Computed values

We ran DFT-PBEsol on CaH₂MgN₂ (Pnnm) and found that its orientationally averaged effective hole mass (harmonic average) is 0.533 mₑ, its G_VRH is 59.17 GPa, its Young's modulus (Voigt–Reuss–Hill average) is 147.0 GPa, its maximum zone-centre vibrational frequency of the computational cell is 3157 1/cm, its ν_H is 0.242 and its isotropic aggregate V_P is 7.865 km/s.
We ran HSE12 on Ge₆Si₃Sn (Cm) and found that its orientationally averaged effective hole mass (harmonic average) is 0.145 mₑ and its enthalpy of mixing ΔH_mix from the Imm2 end members SnGe₉ and SnSi₉ is 13.62 meV atom⁻¹.
We ran TASK on AgBMg₂O₄ (I-42m) and found that its orientationally averaged effective hole mass (harmonic average) is 1.367 mₑ.
We ran revTPSS on AuLiO₂ (Cmcm) (remark: doubtful) and found that its orientationally averaged effective hole mass (harmonic average) is 1.902 mₑ.
When LiMgP (R-3m) is calculated with DFT-PBEsol, the orientationally averaged effective hole mass (harmonic average) is 0.420 mₑ, the G_VRH is 38.86 GPa, the Young's modulus (Voigt–Reuss–Hill average) is 93.12 GPa, the C11 is 110.5 GPa and the C12 is 30.68 GPa.
We ran mTASK on Ca2CdO3 (Immm) (remark: doubtful) and found that its orientationally averaged effective hole mass (harmonic average) is 1.196 mₑ.
When Mg₂S₄TeZn₃ (R3m) is calculated with DFT-r2SCAN, the orientationally averaged effective hole mass (harmonic average) is 0.425 mₑ.
We ran TM on Ca3ZnN2O (P4/mmm) and found that its orientationally averaged effective hole mass (harmonic average) is 0.684 mₑ.
When Pb2CdS3 (Cmcm) is calculated with DFT-PBEsol, the orientationally averaged effective hole mass (harmonic average) is 0.382 mₑ.
When Li₂PbSe₄Th (P2/m) is calculated with r²SCAN+SOC, the orientationally averaged effective hole mass (harmonic average) is 0.648 mₑ.
When Cs₃GaI₅K (P1) is calculated with DFT-r2SCAN (remark: doubtful), the orientationally averaged effective hole mass (harmonic average) is 2.407 mₑ.
When Mg2CdZn2Se5 (I-4m2) is calculated with DFT-PBEsol, the orientationally averaged effective hole mass (harmonic average) is 0.324 mₑ, the G_VRH is 18.90 GPa, the Young's modulus (Voigt–Reuss–Hill average) is 50.82 GPa, the C11 is 86.67 GPa and the C12 is 29.55 GPa.
We ran mBEEF on LiSScSe (P3m1) and found that its orientationally averaged effective hole mass (harmonic average) is 0.480 mₑ.
When BaCu₂GeS₃Se (P1) is calculated with vdW-DF-cx, the orientationally averaged effective hole mass (harmonic average) is 0.863 mₑ.
When LuSc3O6 (R-3) is calculated with HLE17 (remark: doubtful), the orientationally averaged effective hole mass (harmonic average) is 2.721 mₑ.
We ran DFT-r2SCAN on CdCsP (P4/nmm) (remark: doubtful) and found that its orientationally averaged effective hole mass (harmonic average) is 0.545 mₑ.
We ran r²SCAN+D4 on Al₄GaN₅ (Imm2) and found that its orientationally averaged effective hole mass (harmonic average) is 0.892 mₑ.
We ran DFT-r2SCAN on ZnAlGaSe2STe (P1) and found that its orientationally averaged effective hole mass (harmonic average) is 0.394 mₑ, its G_VRH is 25.97 GPa, its Young's modulus (Voigt–Reuss–Hill average) is 64.96 GPa, its ν_H is 0.251 and its isotropic aggregate V_P is 4.150 km/s.
We ran mTASK on Mg2CdZn3O6 (P3m1) and found that its orientationally averaged effective hole mass (harmonic average) is 1.192 mₑ.
We ran PBEsol+D3(BJ) on BaAg2SnS3Se (P1) and found that its orientationally averaged effective hole mass (harmonic average) is 0.434 mₑ.
When BrCs₃O₄S (P-43m) is calculated with DFT-PBEsol (remark: doubtful), the orientationally averaged effective hole mass (harmonic average) is 6.325 mₑ.
We ran DFT (LDA) on Al₃Hg₃O₂SSb₃ (Cm) (remark: doubtful: the gap is so narrow that the bands may be inverted) and found that its orientationally averaged effective hole mass (harmonic average) is 0.314 mₑ.
We ran WC on Pb2SrHf2O7 (I4/mmm) and found that its orientationally averaged effective hole mass (harmonic average) is 1.064 mₑ.
We ran DFT-r2SCAN on Be2SnGeAs4 (I-4) and found that its orientationally averaged effective hole mass (harmonic average) is 0.183 mₑ.